First-principles data

With SevenNet-l3i5 (machine-learned potential), we obtain for a (10-10) slab of V2HfB6 (space group No. 191) (13.7 Å thick) a surface energy of 2.83 J/m2.
With HSE06, we obtain for Gd2BiO2 (space group Fmmm) a net magnetic moment of 2.80 μB/atom.
Calculations on Bi2Hg (space group No. 164) with PBEsol (remark: doubtful: it relaxed to a cell whose proportions differ from the given one's by over 8%) yield a density of states within about 0.2 eV of the Fermi level of 0.362 states/eV per atom and a mean Fermi velocity of 7.578 10⁵ m/s.
With PBEsol, we obtain for a (11-20) slab of Ni2TiHf (space group No. 166) (4.1 Å thick) a density of states within about 0.2 eV of the Fermi level of 1.182 states/eV per atom.